Computed values

AlYOSe2 in P4/nmm by r2SCAN -> hole eff. mass (directional harmonic avg.) 0.478 m0
MgThBr6 in P-31m by r²SCAN+D3(BJ) -> hole eff. mass (directional harmonic avg.) 1.762 m0, highest Gamma-point phonon wavenumber of the calculated cell 298.8 cm^-1
LiNaRb2Br4 in P4mm by BEEF-vdW -> hole eff. mass (directional harmonic avg.) 1.136 m0, highest Gamma-point phonon wavenumber of the calculated cell 439.5 cm^-1
BiNb2Na3O9 in P-3m1 by PBEsol (remark: doubtful) -> hole eff. mass (directional harmonic avg.) 1.531 m0